r²SCAN gives TiNbGa6 (P4/mmm) a density of states within about 0.4 eV of the Fermi level of 0.240 states/eV per atom.

r²SCAN gives the (110) surface of tetragonal Ni1 O4 Ta1 (No. 109) (11.6 Å slab) an electron affinity of 7.1 eV.

PET-OMat-S (machine-learned potential) gives Sc2Pd4Zn3 (C2/m) a shear modulus (Hill average) of 37.35 GPa, a Young's modulus (Hill average) of 101.2 GPa, a highest zone-centre vibration of the computed cell of 237.1 cm⁻¹, a Poisson's ratio (Hill average) of 0.355, a longitudinal speed of sound in a polycrystal of 4.489 km/s and a transverse speed of sound in a polycrystal of 2.131 km/s.

In the lab, La2 O6 W1 (phase not stated) shows a formation enthalpy of -2807 kJ/mol. r²SCAN+rVV10 gives monoclinic La2 O6 W1 (No. 14) (remark: doubtful: it includes the strain energy of another functional's geometry) a formation energy of -3.2 eV/atom.

mBEEF gives hexagonal N7 Nb3 Ta4 (No. 187) a calculated gap between filled and empty levels of 0.000 eV.

PET-OMat-S (machine-learned potential) gives orthorhombic Ag4 La3 Mg4 (No. 71) a shear modulus (Hill average) of 12.45 GPa, a Young's modulus (Hill average) of 34.33 GPa, a Poisson's ratio (Hill average) of 0.379, a longitudinal speed of sound in a polycrystal of 3.367 km/s, a transverse speed of sound in a polycrystal of 1.486 km/s and an elastic Debye temperature of 170.1 K.

PET-OMat-S (machine-learned potential) gives Ga substituting for Ge in Nb4GeC2Sb (P-6m2) (1 in 4) a substitution energy of 0.1 eV.

r²SCAN+rVV10 predicts that the (110) surface of NaCuC2 (P4/mmm) (15.8 Å film) has an electron affinity of 4.0 eV.

r²SCAN gives Br on the O site (BrO) (4-fold site) in tetragonal O5 Ti4 (No. 87) (on 1 of 20 sublattice sites) a substitution energy of 5.6 eV.

r²SCAN gives Co on the Cu site (CoCu) in monoclinic Cu3 Mg1 Ni2 (No. 12) (on 1 of 18 sublattice sites) a density of states within about 0.4 eV of the Fermi level of 0.599 states/eV per atom, a spin polarisation near the Fermi level of -31.95 %, a net spin moment of the cell of 5.452 μB and a largest spin moment on one atom of 1.666 μB.

GGA-PBEsol predicts that Te substituting for P in PuP (Fm-3m) (1 in 16) has a density of states within about 0.4 eV of the Fermi level of 2.911 states/eV per atom, a spin polarisation near the Fermi level of 94.23 %, a net spin moment of the cell of 79.51 μB and a largest spin moment on one atom of 4.564 μB.

HSE gives orthorhombic Co1 P1 Ti1 (No. 62) a calculated band gap of 0.0 eV.